{"formula": "Ga4P2AsSb", "sg": "No. 17", "case": "Te at the As position (Te_As), substituted fraction x = 1/4", "xc": "hybrid DFT (HSE06)", "remark": "doubtful: it includes the strain energy of another functional's geometry", "substitution energy [eV]": 1.32}